Computed values

KLi2As in P63/mmc was studied in r2SCAN, where its density equals 2.21 g/cm³, its energy above competing phases equals 16 meV/atom and its cohesive energy equals 2.42 eV/atom.

lead uranate in Pbcm was studied in r2SCAN, where its density equals 9.20 g/cm³, its energy above competing phases equals -56 meV/atom and its cohesive energy equals 5.95 eV/atom.